clean TiN(100) versus amorphous SiO2 with a surface OH density of 4.1 per nm², initial uptake of (2,4-dimethylpentadienyl)(ethylcyclopentadienyl)ruthenium after the inhibitor ethanol (100 Pa; a layer with a one-molecule gap in each cell wherever it stays), precursor gas at 10 Pa by transition-state theory on optB88-vdW//r2SCAN+rVV10 (no better than guessing on published processes) (remark: r2SCAN+rVV10 missed its lab check on sticking probabilities; first steps on ideal surfaces, not a film's selectivity; one patch of a glass that a learned potential made; the slab has a lower form; this approach missed its lab check on selectivity; uptake on SiO2 is rough; uptake on TiN(100) is rough) -> log₁₀(r(TiN(100))/r(SiO2)), T = 250 °C -34.3, log₁₀(r(TiN(100))/r(SiO2)), T = 350 °C -29.8